| formula | case | theory | remark | result |
|---|---|---|---|---|
| amorphous In-Ga-Zn oxide (In:Ga:Zn = 3:1:1) | O atom (bonded to 4 In at 2.12 to 2.26 Å), defect-free, quenched sample 7 | r²SCAN with semicore states | such values missed their lab check; a learned potential made the glass | quadrupole coupling C_Q of ¹⁷O 2.78 MHz |
| amorphous oxide with a metal composition of In:Ga:Zn = 2:1:3 | O atom (bonded to 1 In, 1 Ga and 2 Zn; 3.38 Å from the defect) at interstitial H (charge -1; as a hydroxyl; nearest metals Zn at 2.3 Å, In at 2.5 Å, Zn at 2.6 Å, In at 2.8 Å and In at 2.8 Å) | LAK on r²SCAN geometries | such values missed their lab check; a learned potential made the glass; it may ionize in a larger cell; metals trap two of the electrons, and in HSE06 such forms are almost never as stable as charge +1 | quadrupole coupling C_Q of ¹⁷O 1.30 MHz |
| amorphous oxide with a metal composition of In:Ga:Zn = 5:1:6 | O atom (bonded to 1 In, 1 Ga and 2 Zn; 3.38 Å from the defect) at an O vacancy (charge +2; the missing O was bonded to 4 Zn; nearest metals Zn at 2.0 Å, Zn at 2.1 Å, Zn at 2.1 Å, Zn at 2.3 Å and Ga at 3.3 Å) | HSE06 on r²SCAN geometries | such values missed their lab check; a learned potential made the glass; the sign means little, as η is near 1 | quadrupole coupling C_Q of ¹⁷O 1.29 MHz |
| amorphous Ga2O3 | O atom (bonded to 3 Ga; 3.83 Å from the defect) at an O vacancy (charge 0; the missing O was bonded to 3 Ga; nearest metals Ga at 1.4 Å, Ga at 1.7 Å, Ga at 2.5 Å, Ga at 3.3 Å and Ga at 3.4 Å) | r2SCAN | such values missed their lab check; a learned potential made the glass | quadrupole coupling C_Q of ¹⁷O 4.65 MHz; field-gradient asymmetry η 0.44 |